First-principles data

optB88-vdW//rev-vdW-DF2 run on the reaction (CH3)2NNH2* → N(CH3)2* + NH2* on Ru(0001) precovered with 9.8 O per nm², 1.02 nm² cell (remark: the same calculation in rev-vdW-DF2 missed its lab check on clean surfaces' barriers) finished: energy barrier for the surface reaction from the adsorbed initial state = 0.66 eV, ΔETS relative to the clean surface (gas-phase reference for both) = 0.10 eV
r²SCAN+rVV10//rev-vdW-DF2 run on Ir(CH₂CHCH₂)(CO)(a) → Ir(CO)(a) + CH₂CHCH₂(a) on the iridium (100) surface (remark: the same calculation in rev-vdW-DF2 missed its lab check) finished: energy barrier for the surface reaction from the adsorbed initial state = 0.38 eV